Computed values

V2NbSb (#40) | AM05 | density of states within about 0.2 eV of the Fermi energy 0.649 states/eV per atom
Ni5Cd (#65) | HSE06 | density of states within about 0.2 eV of the Fermi energy 0.349 states/eV per atom | electron spin polarization in an energy window around E_F -33.29 % | maximum atom-resolved spin moment 0.935 Bohr magnetons
TiPdSi (P4/nmm) | r²SCAN | density of states within about 0.2 eV of the Fermi energy 0.757 states/eV per atom
Ni5Co2Mn (#65) | vdW-DF-C09 | density of states within about 0.2 eV of the Fermi energy 1.233 states/eV per atom | electron spin polarization in an energy window around E_F -32.41 % | maximum atom-resolved spin moment 2.642 Bohr magnetons
ordered Hf0.5Ti1.5N (#99) | PBEsol | density of states within about 0.2 eV of the Fermi energy 0.498 states/eV per atom | G_Hill 117.4 GPa | Hill-averaged Young's modulus 294.1 GPa | elastic modulus C11 358.8 GPa | elastic modulus C12 140.8 GPa | elastic modulus C13 124.7 GPa
Ag2Co5Ir (#38), uniaxial strain ∥ [001]: +1%, transverse dimensions constant | HISS | density of states within about 0.2 eV of the Fermi energy 0.314 states/eV per atom | electron spin polarization in an energy window around E_F -40.40 % | maximum atom-resolved spin moment 2.104 Bohr magnetons
Sr3C (#67), under 1 GPa pressure | r2SCAN+D3(BJ)+SOC | density of states within about 0.2 eV of the Fermi energy 0.984 states/eV per atom
MnP-type IrSi (Pnma), +4.5% uniaxial strain along [010] | LAK | density of states within about 0.2 eV of the Fermi energy 0.488 states/eV per atom
FeCoSi (P63/mmc) | PBEsol+SOC | density of states within about 0.2 eV of the Fermi energy 1.044 states/eV per atom | maximum atom-resolved spin moment 1.879 Bohr magnetons | largest magnitude of the atomic orbital moment μ_L 0.057 Bohr magnetons
CoV3 (#223), uniaxial strain ∥ [001]: -3%, transverse dimensions constant | HSE06 | density of states within about 0.2 eV of the Fermi energy 0.347 states/eV per atom | E_strain 17.00 meV atom⁻¹ | σ (uniaxial, tension positive) -15.57 GPa
Sn4Ir4MgLi (#25) | r2SCAN+rVV10 | density of states within about 0.2 eV of the Fermi energy 0.395 states/eV per atom
Ba6MgCu (I4/mmm) | vdW-DF-cx | density of states within about 0.2 eV of the Fermi energy 1.278 states/eV per atom